Calculated properties

With r2SCAN + SOC, we obtain for CB electrons in LaAg3S3 (No. 148) a maximum power factor per unit relaxation time (PF/τ) at 300 K of 2.1 ×10¹⁰ W/(m K² s), a maximum power factor per unit relaxation time (PF/τ) at 600 K of 5.8 ×10¹⁰ W/(m K² s) and a maximum power factor per unit relaxation time (PF/τ) at 900 K of 10 ×10¹⁰ W/(m K² s).
With r2SCAN, we obtain for Sc3As2 (Pnma) a temperature coefficient of resistivity at 300 K of 0.37 % per K, a ρ(77 K) of 12 μΩ-cm, a 8 nm wire resistivity at 300 K along the best of three axes of 57 μΩ-cm, a current-weighted electron mean free path at 300 K of 4.1 nm, a transport relaxation time τtr (Drude model, 300 K) of 17 fs and an electronic thermal conductivity from the Wiedemann–Franz law at 300 K of 8.3 W/m-K.